According to DFT (r2SCAN), the (111) surface of bismuth niobate (BiNbO4) (C2/c) (O-terminated, with O and BiO2 beneath, from the bulk band edges) has an electron affinity of 4.94 eV.

At the r2SCAN+rVV10 level, the (10-3) surface of sodium tetraiodoindate (NaInI4) (P2_1/c) (terminated by Na0.5I (out of NaInI4), with Na0.5InI3 (out of NaInI4) and NaInI4 beneath) shows a tensile surface stress averaged over directions of 0.0 N/m.

According to r2SCAN+rVV10 with HSE06 band edges, interstitial H in In2Te3 (I41md) (in the growth that favours it most) has a formation energy with Fermi level at valence band top (charge +1) of 0.71 eV and a formation energy with Fermi level at valence band top (charge -1) of 2.79 eV.

According to r2SCAN+rVV10, a self-trapped hole in Rb2S2 (P-62m) has a trapping energy of 0.39 eV, a level above valence band of 0.95 eV, a distortion energy of 0.56 eV and a hopping barrier of 0.13 eV.

According to DFT (r2SCAN), the GaPtAgO4(101) surface (Imma) (Ga-terminated, with Ag beneath and, on the other side, Ag-terminated, with 3 O beneath) has a mean surface energy of 1.37 J/m² and a mean tensile surface stress averaged over directions of 0.6 N/m.

According to r2SCAN with HSE06 band edges, Co on Zn's site in AgZn2InS4 (I-42m) (in the growth that favours it most) (remark: further charges may be stable) has a formation energy with Fermi level in mid gap of 0.03 eV.

According to DFT (r2SCAN), the Be5Zr(10-11) surface (P6/mmm) (Be-terminated, with Be and Be beneath) has a work function of 4.35 eV.

According to DFT (r2SCAN), a neutral Te vacancy in FeCr2Te4 (C2/m) (site 4i at 0.13 0 0.46, Te-rich) has a defect formation energy of 2.00 eV.

According to hybrid DFT (HSE06), the C6H2Cl3OTl(10-1) surface (C2/c) (H-terminated, with Cl beneath, from the bulk band edges) has an electron affinity of 2.18 eV.

According to r2SCAN+rVV10, RuYLa (I4mm) has an energy of formation of -0.22 eV/atom.

At the DFT (r2SCAN) level, the (10-11) surface of Lu2CoAl3 (P63/mmc) (ending in half a plane of Lu over Al) shows a work function of 4.06 eV.

According to r2SCAN+rVV10 with HSE06 band edges, a Se antisite on the Cd site in ordered Mg0.25Cd0.75Se (P-43m) has a transition level above valence band (-1/-2) of 1.86 eV and a transition level below conduction band (-1/-2) of 0.17 eV.